First-principles data

BaAl2O4 in Ama2 by r²SCAN+D4 => energy of formation -3.36 eV per atom [experimental value: BaAl2O4 (P63): formation enthalpy = -2327.6 kJ/mol (298 K)]